Computed values

- a-InGaZnO$_{4}$ at a low density of 5.53 g/cm³, O atom (neighbours Zn at 1.95 Å (which has 4 O), Zn at 1.95 Å (5 O), In at 2.04 Å (5 O); 2.46 Å from the defect) at interstitial H (charge -1; as H on metal; nearest metals In at 1.7 Å, Zn at 2.7 Å, In at 2.7 Å, Zn at 3.9 Å and Ga at 3.9 Å): r²SCAN ΔSCF (remark: not checked against measurements; a learned potential made the glass; usually not the lowest form at this charge; includes a lasting rearrangement of the glass; without the cell's charged background, about 0.2 eV higher per unit of positive charge) core-level O 1s binding-energy shift (relative to its element's mean in the defect-free film) -0.86 eV
- cubic Y$_{2}$O$_{3}$, N-H pair ($\mathrm{N_{O}}$–$\mathrm{H_{i}}$), charge 0, atom: O with 4 Y at 2.23 to 2.37 Å, 2.9 Å from the defect: PBEsol ΔSCF on r²SCAN geometries (remark: such values missed their lab check) core-level O 1s binding-energy shift (relative to the perfect crystal) -0.08 eV